DFT results

Q: What does transition-state theory on r2SCAN+rVV10 give for the reaction O-[C3H9Si]* + WF6 → O-WF5* + [C3H9Si]F at a full inhibitor layer of (dimethylamino)trimethylsilane (bound by SiMe3(NMe2) + H* → SiC3H9* + C2H7N; 2.8 per nm²) on amorphous SiO₂ surface bearing 4.1 OH groups per nm² (1.45 nm² periodic slab, gas held at 10 Pa) (remark: not checked against measurements; one patch of a glass that a learned potential made; the slab has a lower form; with estimated vibrations)?
A: The log10 of the net rate per site in s⁻¹, ignoring competing reactions (250 °C) is -12.6, the log10 of the net rate per site in s⁻¹, ignoring competing reactions (400 °C) is -10.0 and the log10 of the net rate per site in s⁻¹, ignoring competing reactions (550 °C) is -8.4.